Zr2Rh2Ag intermetallic (P4/mbm)
functional: DFT-HSE06
calculated E_gap: 0.00 eV

chromium titanium telluride (CrTi2Te4), (110) slab, ca. 7 Å thick, in the ordered crystal's own setting
functional: DFT-PBEsol
calculated E_gap: 0.00 eV